DFT results

InGaZnO4 (amorphous, low density, 4.75 g/cm³), Ga atom (bonded to 4 O at 1.81 to 1.90 Å), defect-free, quenched sample 7 / LAK on r2SCAN geometries (remark: such values missed their lab check; a learned potential made the glass) / ⁷¹Ga quadrupole coupling C_Q (eQV_zz/h) 26.6 MHz